1. AlCo3 (space group P-6m2): OFR2 theoretical band gap 0.00 eV
2. (110)-oriented AlMo surface (space group Fd-3m), 4.4 Å film: DFT (LDA) theoretical band gap 0.00 eV
3. Bi2Sb4SeTe8 (space group Cm): PBEsol+D3 theoretical band gap 0.32 eV
4. (110)-oriented Al3Ru2 surface (space group I4/mmm), 8.7 Å film: DFT-PBEsol theoretical band gap 0.00 eV
5. Nb8Ir (space group I4/mmm), (110) surface, 6.8 Å film: HSE12s theoretical band gap 0.00 eV
6. HfTe2Se (space group Pm): HSEsol theoretical band gap 0.00 eV
7. diiron trioxide (Fe2O3), (100) slab, about 10 Å thick, with Co for the outermost Fe: DFT-r2SCAN (remark: doubtful: the cell isn't fully relaxed) theoretical band gap 0.00 eV
8. Zn3SSe2 (space group I-4m2): DFT-HSE06 theoretical band gap 2.55 eV
9. (001)-oriented Ti2CoS4 surface (space group C2/m), 5.1 Å film: DFT (LDA) theoretical band gap 0.00 eV
10. (10-11)-oriented alpha-quartz germanium(IV) oxide surface (space group P3121), 6.9 Å film: HISS theoretical band gap 4.33 eV; vs experiment: bulk GeO2 (hexagonal, quartz type, P3121): band gap = 6.6 eV
11. (100)-oriented ordered Hf0.5Zr0.5Zn2 surface (space group Immm), 8.5 Å film: DFT-HSE06 theoretical band gap 0.00 eV
12. (010)-oriented laurionite-type SrHOI surface, 8.4 Å film: DFT-HSE06 theoretical band gap 4.51 eV
13. Lu2S2Te (space group Immm), (010) surface, 5.2 Å film: HISS theoretical band gap 3.68 eV
14. ErCu2Si2 (space group I4/mmm): DFT-HSE06 theoretical band gap 0.00 eV
15. (110)-oriented AlPt5 surface (space group C2/m), 10.9 Å film: HISS theoretical band gap 0.00 eV
16. (100)-oriented Ti2BN surface (space group Cmcm), 7.8 Å film: HSE12s theoretical band gap 0.00 eV
17. CdCN2 (space group R-3m), (11-20) surface, 5.3 Å film: DFT-HSE06 theoretical band gap 3.33 eV
18. (010)-oriented Al4CuAg2 surface (space group Imm2), 9.6 Å film: DFT (LDA) theoretical band gap 0.00 eV
19. VMg2I6 (space group C2/m): HSE12 theoretical band gap 4.29 eV
20. Al2FeNiLa (space group P4/nmm): PBEsol+DMFT theoretical band gap 0.00 eV
21. CoCr2 (space group I4/mmm): DFT-r2SCAN theoretical band gap 0.00 eV
22. (010)-oriented HgPb2S2I2 surface (space group C2/m), 11.1 Å film: HISS theoretical band gap 3.34 eV
23. (010)-oriented RhMgSi2 surface (space group Cmcm), 8.9 Å film: DFT (LDA) theoretical band gap 0.00 eV
24. Zn6Sb3AsO12 (space group Pc): DD-RSH-CAM theoretical band gap 5.62 eV